binary-encounter-Bethe (BEB) theory on Hartree-Fock orbitals with an ωB97M-V threshold predicts that gaseous SrO (name: strontium monoxide) (remark: not checked against measurements) has a total cross section for ionization by electron impact at 8 eV of 1.13 Å², a total cross section for ionization by electron impact at 10 eV of 2.63 Å², a total cross section for ionization by electron impact at 12 eV of 3.88 Å², a total cross section for ionization by electron impact at 15 eV of 5.32 Å², a total cross section for ionization by electron impact at 20 eV of 6.88 Å² and a total cross section for ionization by electron impact at 30 eV of 8.42 Å².
r2SCAN+rVV10//rev-vdW-DF2 gives the sublimation 2 Al(tmeda)H3(s) → Al2C12H38N4(g) (chain structure, space group P21/c, 4 formula units per primitive cell) (remark: the same calculation in rev-vdW-DF2 missed its lab check on differences between like compounds) an energy of sublimation in the static-lattice approximation of 185.2 kJ mol⁻¹ and an enthalpy change on sublimation at 298 K of 179.1 kJ mol⁻¹.
HSE06 on r2SCAN+rVV10 geometries predicts that a free-standing (100) film of 7 cation layers cut from cubic (fluorite, Fm-3m) CeO2 (bare) (remark: not checked against measurements; the k-mesh can miss a band edge) has an EA (bulk band edge, mean of both faces) of 4.80 eV.
r2SCAN+rVV10 predicts that the band of the scissor of OH2 bonded to Zn (4 modes per cell) on hydroxylated wurtzite ZnO(10-10), with 3.0 terminal OH, 3.0 bridging OH and 3.0 H2O per nm² (1.3 nm² cell) (remark: not checked against measurements) has an IR intensity per cell with the field normal to the surface of 2.4 km/mol.
DFT-r2SCAN gives an In atom (bonded to 5 O; 3.13 Å from the defect) at an O vacancy holding one H (charge +1; as H on metal; the missing O was bonded to 3 In; nearest metals In at 2.0 Å, In at 2.1 Å, In at 2.3 Å, Zn at 3.1 Å and In at 3.1 Å) in am-InGaZnO4 (remark: not checked against measurements; a learned potential made the glass; without the cell's charged background, about 0.2 eV higher per unit of positive charge; with the core hole its sign may differ) an initial-state ΔBE(In 1s) vs. the In mean in the defect-free film of -0.22 eV and a defect-induced initial-state shift in the In 1s binding energy of the same atom of -0.05 eV.
transition-state theory on optB88-vdW//r2SCAN+rVV10 gives the reaction O-H* + BCl3 → O-BCl2* + HCl on a-HfO2 with a surface OH coverage of 6.7 per nm² (in-plane cell area 1.19 nm², pressure of the gas 10 Pa) (remark: r2SCAN+rVV10 missed its lab check on sticking probabilities; one patch of a glass that a learned potential made; the products lie above the transition state; the saddle covers only an earlier part of the step; with estimated vibrations) a log10 of the reactive sticking coefficient at 250 °C of 0.0.
HSE06 on r2SCAN geometries predicts that an H atom (of a hydroxyl; nearest O at 0.986 and 1.91 Å; its O has In at 2.08 Å (which has 5 O), In at 2.28 Å (4 O), Zn at 2.29 Å (5 O)) at interstitial H (charge -1; as a hydroxyl; nearest metals Zn at 2.3 Å, In at 2.5 Å, In at 2.8 Å, Zn at 2.8 Å and Ga at 3.1 Å) in amorphous oxide with a metal composition of In:Ga:Zn = 1:1:2 (remark: such values missed their lab check, which had only other elements; a learned potential made the glass; it may ionize in a larger cell; metals trap two of the electrons, and in HSE06 such forms are almost never as stable as charge +1; includes a lasting rearrangement of the glass) has a ²H C_Q of 0.236 MHz and an asymmetry parameter of the nuclear quadrupole interaction of 0.06.
RPBE gives Ru on Co's site in fluorite-type CoSi2 [Fm-3m] (remark: not checked against measurements) a diagonal component of the isotropic elastic dipole tensor, P_11 = P_22 = P_33 (positive for lattice expansion) of 7.6 eV.
DFT-r2SCAN predicts that zirconium nickel silicide (ZrNi2Si2) [I4/mmm, No. 139] (remark: not checked against measurements) has a Fermi surface area (both spin channels included) of 31.6 Å⁻², a ⟨v_F⟩ of 5.63 ×10⁵ m/s and an electronic density of states at the Fermi energy, N(E_F) of 0.511 states/(eV atom).
DFT-r2SCAN predicts that an O atom (bonded to 1 In, 1 Ga and 2 Zn; 2.82 Å from the defect) at interstitial H (charge -1; as H on metal; nearest metals Zn at 1.7 Å, In at 2.0 Å, In at 2.6 Å, Zn at 3.0 Å and Ga at 3.1 Å) in amorphous oxide with a metal composition of In:Ga:Zn = 5:1:6 (remark: such values missed their lab check; a learned potential made the glass; usually not the lowest form at this charge) has a C_Q(¹⁷O) of -2.96 MHz and an asymmetry parameter of the nuclear quadrupole interaction of 0.44.
rev-vdW-DF2 gives 2L WSe2 (R-type, AbA BcB → AbA CaC sliding) (compressive normal stress of 0.5 GPa across the layers, letters run bottom to top, capital letters denote anions) (remark: not checked against measurements; sensitive to the choice of valence shells) a potential energy barrier for sliding one layer over the other of 19.77 meV per unit cell, an energy barrier per unit area for interlayer sliding of 2.098 meV Å⁻² and a peak interlayer shear stress τ_max of 556 MPa.
r2SCAN+rVV10 predicts that a free-standing Hf0.5Zr0.5O2 slab (parent phase: polar orthorhombic Pca21, orientation: (100), cation layers: 6) (1 HF adsorbed for every 26 Å² of each face, alternately stacked Hf and Zr planes, polar direction parallel to c) (remark: not checked against measurements) has an interlayer separation Δz between cation planes 1 and 2 (plane 1 at the positive polar surface) of 2.634 Å, an interlayer separation Δz between cation planes 2 and 3 (plane 1 at the positive polar surface) of 2.632 Å, an interlayer separation Δz between cation planes 3 and 4 (plane 1 at the positive polar surface) of 2.631 Å, an interlayer separation Δz between cation planes 4 and 5 (plane 1 at the positive polar surface) of 2.633 Å and an interlayer separation Δz between cation planes 5 and 6 (plane 1 at the positive polar surface) of 2.633 Å.